Computed values

Task: estimate the HSE06 result for triclinic CrNa2Cl2F2 (#2).
Answer: computed band gap 3.78 eV

Q: What does r2SCAN give for orthorhombic ScGe (scandium germanide) (#63)?
A: The wavelength (dip in reflectance) is 610 nm and the reflectance (dip in reflectance) is 40 %.

Q: What does r2SCAN give for tetragonal Ti3Cu4Si6 (titanium copper silicide) (#139)?
A: The mean Bader basin volume (Ti) is 10.2 Å³, the mean Bader basin volume (Cu) is 12.2 Å³ and the mean Bader basin volume (Si) is 15.9 Å³.

Task: estimate the r2SCAN result for monoclinic CaBiGaO5 (calcium bismuth gallium oxide) (#15).
Answer: energy above hull 2 meV/atom, cohesive energy 4.60 eV/atom, density 6.04 g/cm³ and formation energy with spin-orbit coupling -1.869 eV/atom